Simulation summary

transition-state theory on optB88-vdW//r²SCAN+rVV10 (no better than guessing on published processes) gives the initial uptake of MoO2Cl2 with no inhibitor on bare CoSi2(111), ending in a Si-Co-Si trilayer versus amorphous HfO2 with 6.7 OH per nm² (at 10 Pa precursor) (remark: r2SCAN+rVV10 missed its lab check on sticking probabilities; first steps on ideal surfaces, not a film's selectivity; one patch of a glass that a learned potential made; the limits are for a further step that takes 1 s or no time; this approach missed its lab check on selectivity; uptake on CoSi2(111) may be too high) a lower limit of lg(r_CoSi2(111)/r_HfO2) at 550 °C of -4.4 and a log10 of the CoSi2(111)/HfO2 uptake rate ratio, upper limit, at 550 °C of 0.1.